First-principles data

[r2SCAN+rVV10] amorphous carbon-doped silicon oxide (SiCOH) with a methyl/Si molar ratio of two thirds (represented by Si27C18O45H54), reaction Si-CH3 + NH3 → Si-NH2 + CH4 of one molecule with one Si-CH3 bond, molecule in place before attack on Si with 3 O and 1 C ligands, at one bond of length 1.83 Å selected for a low TS, leaving C attached to 3 H and 1 Si at 110°, 110° and 113° relative to the bond (remark: the glass is a bond-switching model): Bader charge on Si at the site of attack = 3.15 e, net Bader charge on the departing C = -0.63 e, net atomic charge of the molecule's N from Bader analysis = -1.28 e, Bader charge of the transferred hydrogen = 0.42 e
[r2SCAN+rVV10] amorphous SiCN:H dielectric whose H atomic fraction is 39% (represented by Si36N22C28H54), reaction Si-H + HCl → Si-Cl + H2 of one molecule with one Si-H bond, at one 1.5 Å bond picked for a low product, with the attacked Si bonded to 1 H, 1 N and 2 C, and the leaving H to 1 Si, in the product (remark: the glass is a bond-switching model): Bader charge on Si at the site of attack = 2.89 e, net atomic charge of the molecule's Cl from Bader analysis = -0.78 e
[r2SCAN+rVV10] amorphous hydrogenated silicon carbide (a-SiC:H) containing 42 at.% hydrogen (Si40C44H60 model), reaction Si-C + HF → Si-F + H-C of one molecule with one Si-C bond, at one 1.9 Å bond picked for a low transition state, with the attacked Si bonded to 4 C, and the leaving C to 4 Si at angles of 84°, 104° and 136° to the bond, before the molecule comes (remark: the glass is a bond-switching model): Bader charge on Si at the site of attack = 2.78 e, net Bader charge on the departing C = -2.71 e